Simulation summary

Q: What does GGA-PBEsol give for Mo on the Sc site at the Σ5 (310)[001] symmetric tilt grain boundary of L1_2 Al$_{3}$Sc (0.95 solute atoms per nm²) (remark: not checked against measurements)?
A: The segregation energy from the same sort of site in bulk Al3Sc (negative if bound) (most stable site) is -0.70 eV.